Simulation summary

- CrTeCl (P3m1): r²SCAN+rVV10 cell volume per atom 24.5 Å³ per atom
- Ca(H2SO4)2(HSO4)2 (P-1): r²SCAN+rVV10 cell volume per atom 11.7 Å³ per atom